Task: estimate the LDA result for trigonal SrAlSiH(11$\bar{2}$0) surface (No. 156) (film 16.8 angstroms in thickness) (remark: doubtful: it includes the strain energy of another functional's geometry).
Answer: surface energy σ 1.12 J m⁻²

Q: What does DD-PBE0 give for substitutional chromium on the silicon site (site 1 of 2) in monoclinic SiSe$_{2}$ (No. 14) (substituted fraction x = 1/8)?
A: The theoretical width of the largest electronic gap close to E$_{F}$ is 1.661 eV, the theoretical E$_{LUMO}$ − E$_{HOMO}$ is 1.661 eV, the net spin magnetization integrated over the cell is 2 μB and the largest local magnetic moment (spin contribution) is 2.340 μB.
In the lab, undoped SiSe2 (phase not stated) shows a band gap of 2.4 eV.